Computed values

## orthorhombic TiS3 (titanium trisulphide) [Cmcm]
PET-MAD-S 1.6+D3(BJ) (machine-learned potential) results
lowest q = 0 optical phonon frequency ν_opt (minus sign if imaginary): 72.26 cm^-1

## trigonal Cd3BeSeTe3 [P3m1]
PET-OMAD-S+D3(BJ) (machine-learned potential) results
lowest q = 0 optical phonon frequency ν_opt (minus sign if imaginary): 21.33 cm^-1
lattice thermal conductivity (κ_xx + κ_yy + κ_zz)/3 at 300 K: 1.667 W/(m·K)
κ_L (⊥ c, 300 K): 2.070 W/(m·K)
lattice contribution to the c-axis thermal conductivity at 300 K: 0.861 W/(m·K)
isotopically pure lattice thermal conductivity κ_pure at 300 K, averaged over x, y and z: 1.710 W/(m·K)